DFT results

PBEsol predicts that HfZr2TiO8 (space group Pm) (+1.2% uniaxial strain along [100]) has a longest distance from Zr to its first shell of neighbours of 2.123 Å and a mean transverse strain of -0.516 %. r²SCAN predicts that HfZrTi2O8 (space group Cmm2) (-1% uniaxial strain along [100]) has a longest distance from Zr to its first shell of neighbours of 2.093 Å and a mean transverse strain of 0.133 %. PBEsol gives ordered Zr0.25Ti0.75O2 (space group Pm) (-1% [100] uniaxial strain) a longest distance from Zr to its first shell of neighbours of 2.140 Å and a mean transverse strain of 0.222 %. PBE gives Hf2ZrTiN4 (hafnium zirconium titanium nitride) (space group Cm) ((001)-plane biaxial strain: -0.8%) a longest distance from Zr to its first shell of neighbours of 2.334 Å and a strain normal to the (001) plane of 0.548 %.